| Crystal | Space group | System | Theory | Remark | Result |
|---|---|---|---|---|---|
| zincblende GeSi | - | gold dopant on a silicon site, ordered alloy, ground-state structure in each charge state | HSE06 | the spin is unsure; not checked against measurements | relaxation volume (charge 0) 5.2 Å³; slope of the formation energy with tensile biaxial strain in the (001) plane (charge 0, minimum over orientations) -149 meV/%; slope of the formation energy with tensile biaxial strain in the (001) plane (charge 0, maximum over orientations) 21 meV/%; slope of the formation energy with tensile strain under uniaxial stress along [110] (charge 0, minimum over orientations) -115 meV/%; slope of the formation energy with tensile strain under uniaxial stress along [110] (charge 0, maximum over orientations) 10 meV/% |
| α-cristobalite SiO2(101) with 4.9 single silanols per nm² | - | C atom (in C6H15O6Si; bonded to 3 H and C; one of 3 alike) of the adsorbed product of the step O-Si(OEt)3* + O3 → O-Si(OEt)2(OCHMe-OOOH)* (earlier: Si(OEt)4 binds at O-H and loses OEt as EtOH), coverage 0.61 per nm² | HSE06 ΔSCF on r2SCAN+rVV10 geometries | its lab check passed, but had no case like this; the product may have lower forms | core-level C 1s binding energy (from the vacuum level of the adsorbate-free surface, calibrated to one measured line) 290.76 eV |
| otherwise H-covered Si(001)-2×1 | - | band of the umbrella of SiH3 bonded to Ge (one mode per cell) at the reacting site after the step SiH3CH3(g) → SiH3* + CH3* (at the two atoms of one dimer (bare Si and bare Ge)), 2.4 nm² cell | PBEsol | not checked against measurements; the product may have lower forms; rough, from few k-points | infrared intensity (per cell, summed over both in-plane directions) 130 km/mol |
| chlorine-terminated monoclinic HfO2(-111) (2.3 terminal Cl/nm², 6.9 bridging Cl/nm²) | - | surface Hf atom (bonded to 4 O and 3 Cl, and to O of the adsorbate; 1.9 Å below the adsorbate-free surface's top heavy atom) beside intact adsorbed MeOH, coverage = 0.76/nm2 | HSE06 ΔSCF on r2SCAN+rVV10 geometries | its lab check passed, but had no case like this; its calibration, in a metal, may not carry over; less sure for a transition metal in a compound | core-level Hf 4f7/2 binding energy (from the vacuum level of the adsorbate-free surface, calibrated to one measured line) 23.51 eV |
| gas-phase insertion TaH3Cp2 + SiHCl → TaH2(SiH2Cl)Cp2 | - | - | transition-state theory with Eckart tunneling on PW6B95-D3(BJ)//ωB97X-D3(BJ) | the same calculation in ωB97M-V missed its lab check on rates; in ωB97M-V at 300 °C it's limited by collisions, so only an upper bound; overstated, as the saddle lies below the reactants; may be far slower at low pressure | log10 of the rate constant in cm³ molecule⁻¹ s⁻¹ (100 °C, high-pressure limit) -9.5; log10 of the rate constant in cm³ molecule⁻¹ s⁻¹ (200 °C, high-pressure limit) -9.5; log10 of the rate constant in cm³ molecule⁻¹ s⁻¹ (300 °C, high-pressure limit) -9.4; log10 of the rate constant in cm³ molecule⁻¹ s⁻¹ (400 °C, high-pressure limit) -9.4 |
| B in place of Si at the MoSi2(110) (tetragonal) / TaN(0001) (WC-type, N-terminated) coincidence interface | - | 0.71 nm² of interface per solute atom, surface cell ratio 4:9, relative rotation 0.1°, residual TaN strain 2.8% / 2.5% | r2SCAN | not checked against measurements; an idealized interface, with no sites tried inside the TaN; the host has moments that may be an artifact; the fracture surfaces are metastable | free-surface segregation energy from a substitutional site in bulk MoSi2 (negative if bound) (solute on the MoSi2 fracture surface) -1.34 eV |
| Ge(100)-(2×1), with one SH and one H on each dimer, and every SH on the same side of the row | - | N atom (in C6H18HfN3; bonded to 2 C and Hf; one of 3 alike) of the adsorbed product of the step S-H* + Hf(NMe2)4 → S-Hf(NMe2)3* + HNMe2, coverage 0.78 per nm² | PBEsol ΔSCF on r2SCAN+rVV10 geometries | not checked against measurements; the product may have lower forms | core-level N 1s binding-energy shift (relative to N bonded to 2 C and Hf in gaseous Hf(NMe2)4) -0.07 eV |
| second intermediate in the aqueous cleavage of the Si-O bond of Si(CH3)F2-OSiH3 (a cluster model of a low-k organosilicate) by HF2⁻ | - | 3 further explicit waters, etchant at 1 mol/L, associative path; at this point: adduct | B3LYP-D4/C-PCM | - | Si-O distance (bond to the leaving group) 1.895 Å |
| cuprite cuprous oxide | - | carbon dopant on a copper site | HSE06 | a charge may not be stable; a further charge may be stable | highest stable charge 2 e |
| Ta | Im-3m | randomly placed Ge atoms on Ta sites, 12.0 per 100 lattice sites, atoms at rest, averaged over directions | r2SCAN + Kubo-Greenwood on PBEsol geometries | - | residual resistivity 70.4 μΩ cm; residual resistivity per defect concentration 5.9 μΩ cm per % of sites |
| 4H-silicon carbide | - | magnesium–phosphorus defect pair (Mg_Si–P_C), 4H polytype, charge +1, spin 1, on the quasi-cubic site of C and the quasi-cubic site of Si, about Cs symmetry, nucleus: C with 3 Si at 1.85 to 1.89 Å and 1 Mg at 2.11 Å, with the most spin, mean of 2 alike | PBEsol on HSE06 geometries | - | isotropic ¹³C hyperfine coupling a 15.7 MHz; axial ¹³C hyperfine coupling b (A∥ = a + 2b) 17.9 MHz; net spin on the atom (in its Voronoi cell) 0.400 electrons |
| non-crystalline In–Ga–Zn oxide with [In]:[Ga]:[Zn] = 3:2:1 | - | In atom (bonded to 6 O; 3.70 Å from the defect) at an O vacancy holding two H (charge 0; as two H on metals; the missing O was bonded to 1 In, 1 Ga and 1 Zn; nearest metals Ga at 1.8 Å, Zn at 1.9 Å, In at 2.2 Å, Ga at 3.2 Å and Ga at 3.5 Å) | r2SCAN | not checked against measurements; a learned potential made the glass; with the core hole its sign may differ | initial-state In 1s binding-energy shift (relative to its element's mean in the defect-free film) -0.06 eV; initial-state In 1s binding-energy shift (relative to the same atom without the defect) -0.21 eV |
| tungsten diselenide | - | recoil event initiated on the selenium sublattice, 2H stacking, CN = 3 (W), 150-atom cell, 0 K, cell parameters from r2SCAN+rVV10, launched in the [-1 0.04 0.96 0.42] direction, 4° off the nearest bond, miss distance 0.2 Å from the W atom 2.5 Å in front, one MD trajectory, 35.7 eV PKA | r2SCAN molecular dynamics | - | potential energy over the perfect crystal's (at 6.09 fs) 3.94 eV; potential energy over the perfect crystal's (at 8.71 fs) 10.24 eV; potential energy over the perfect crystal's (at 13.78 fs) 25.88 eV; potential energy over the perfect crystal's (at 20.2 fs) 12.35 eV; potential energy over the perfect crystal's (at 27.22 fs) 5.02 eV; potential energy over the perfect crystal's (at 42.18 fs) 9.32 eV |
| diffusion of the interstitial F along the Σ5 (310)[001] symmetric tilt grain boundary in CsCl-type IrAl | - | - | r2SCAN | not checked against measurements | segregation energy from the same defect in bulk IrAl (negative if bound) -3.84 eV |
| the aqueous equilibrium [Sn(C2H4NO2)(H2O)2]⁺ + C2H4NO2⁻ ⇌ [Sn(C2H4NO2)2] + 2 H2O | - | ligand, in any protonation state: glycinate | ωB97M-V/SMD//B3LYP-D4 with no outer waters | this method missed its lab check; the method's mean absolute error on like measurements is 9.3 log units | log10 of the binding constant at 25 °C 14.0; standard Gibbs energy of reaction at 25 °C -79.8 kJ/mol |
| molybdite (molybdenum trioxide) | - | selenium dopant on an oxygen site, Wyckoff 4c, CN = 1 (Mo), d_avg = 1.67 Å | G₀W₀@r2SCAN + r2SCAN+rVV10 relaxation energies | an unsure finite-size correction; the host's gap is unsure; not converged with the cell's size; not checked against measurements | transition level above valence band (+6/+4) 0.96 eV |
| α-Al2O3 | R-3c | Re on Al's site, charge -1, spin 1/2, about C1 symmetry, nucleus: Al with 6 O at 1.81 to 1.99 Å, 3.51 Å from the atom with the most spin | HSE06 | the isotropic part lacks core polarization | isotropic ²⁷Al hyperfine coupling a 6.72 MHz; axial ²⁷Al hyperfine coupling b (A∥ = a + 2b) 0.80 MHz |
| reaction Cu(vtms)* → Cu* + vtms* on Cu(111) | - | vtms: vinyltrimethylsilane, SiC5H12 | rev-vdW-DF2 | this method missed its lab check; DFT didn't follow the whole path | activation barrier from the adsorbed reactant 0.81 eV |
| W grain-boundary diffusion in bcc Mo, Σ9 (221)/[1-10] symmetric tilt boundary | - | - | RPBE | the same calculation in r2SCAN missed its lab check | energy of the substitutional W above the most stable state of W there 0.00 eV; energy of the pair of substitutional W and a vacancy on Mo sites above the most stable state of W there 0.57 eV; energy of the W interstitial or interstitialcy above the most stable state of W there 0.66 eV |
| NH-terminated TiN(111), with NH occupying all the next-layer N sites | - | band of the N-H stretch of NH bonded to three Ti (7 modes per cell) at the reacting site before the step N-H* + MoO2Cl2 → N-MoO2Cl* + HCl, 0.9 nm² surface cell | rev-vdW-DF2 | not checked against measurements; an idealized termination | infrared intensity (per cell, field normal to the surface) 0.1 km/mol |
| mixed adlayer of H2S, SH and H on sphalerite-structure ZnS(110), formed by adsorbing one molecule per top-layer Zn and dissociating a third of the molecules | - | band of the S-H stretch of weakly hydrogen-bonded SH2 bonded to Zn (the 3rd highest in wavenumber of 3 such; 2 modes per cell) at the reacting site before the step S-H* + SiMe3(NMe2) → S-SiMe3* + HNMe2, 1.2 nm² surface cell | rev-vdW-DF2 | not checked against measurements | infrared intensity (per cell, field normal to the surface) 1.3 km/mol |
| amorphous ternary oxide containing gallium and zinc in a mole ratio of 5 to 1 | - | O atom (bonded to 3 Ga; 1.69 Å from the defect) at an O vacancy (charge +2; the missing O was bonded to 2 Ga and 1 Zn; nearest metals Ga at 1.6 Å, Ga at 2.4 Å, Zn at 2.8 Å, Ga at 3.4 Å and Ga at 3.6 Å) | LAK on r2SCAN geometries | such values missed their lab check; a learned potential made the glass | quadrupole coupling C_Q of ¹⁷O 6.26 MHz |
| water-induced Si–Ge bond scission in aqueous Si(GeH3)(OH)2-GeH3 (a molecular model of SiGe) | - | no extra explicit H2O, [etchant] = 1 M, direct route, no adduct | ωB97M-V/SMD//B3LYP-D4 | this method missed its lab check; ωB97M-V's barriers for Ge and SiGe are far above those from measured etch rates | Gibbs energy barrier at 25 °C (largest rise from the reactants or any minimum reached first) 123.0 kJ/mol; log10 of the Eyring rate per bond in s⁻¹ (25 °C, in pure water) -8.8 |
| Si–Br bond cleavage in SiH3-Br by HF2⁻ in aqueous solution | - | 3 added explicit waters, c(etchant) = 1 mol/L, along the associative path | LC-ωPBE-D3(BJ)/SMD//B3LYP-D4 | this method missed its lab check; no saddle was found, so a constrained structure stands in for it | Gibbs energy of the second transition state relative to the separated reactants (Si-Br breaks, 25 °C) -14.8 kJ/mol |